Simulation summary

r2SCAN predicts that BaCa3Pb8 (space group R32) has a lowest Γ-point phonon frequency excluding acoustic modes (imaginary reported as negative) of -62.48 cm-1.
PBEsol predicts that Ge₅SSe₃Te (space group R3m) has a lowest Γ-point phonon frequency excluding acoustic modes (imaginary reported as negative) of 44.48 cm-1, a lattice thermal conductivity at room temperature, averaged over x, y and z of 1.506 W/m·K, a lattice thermal conductivity perpendicular to the c axis at room temperature of 1.741 W/m·K, a c-axis κ_lat at room temperature of 1.036 W/m·K and an average lattice thermal conductivity of the isotopically pure crystal at room temperature of 1.518 W/m·K.
PBEsol predicts that SrCrGe (space group P4/nmm) (remark: not the ground state) has a lowest Γ-point phonon frequency excluding acoustic modes (imaginary reported as negative) of 106.4 cm-1.
r2SCAN predicts that In3As2S (space group P-3m1) has a lowest Γ-point phonon frequency excluding acoustic modes (imaginary reported as negative) of 65.27 cm-1.